Simulation summary

Calculations on substitutional Al on the Ge site in hexagonal CrCoGe (P6_3/mmc, #194) (substitution level 1/12) with r2SCAN+rVV10 yield an energy of substitution of 0.05 eV. Calculations on substitutional Ru on the As site in cubic Cu3AsS4 (P-43m, #215) (substitution level 1/4) with GGA-PBEsol yield a density of electronic states g(E) within roughly 0.4 eV on either side of the Fermi level of 0.412 states/eV per atom. With PET-OMat-S (machine-learned potential), we obtain for the (010) surface of Sn3GeSi2 (Cm) (4.2 Å film, hydrogen-capped) a γ (relative to bulk and molecular H2) of 0.212 J m-2. With r²SCAN, we obtain for a neutral Zn vacancy (site 3 of 3) in Sr2Zn4AlGe3 (P-4m2) (30-atom cell, from the pure elements) an E_form of 0.83 eV.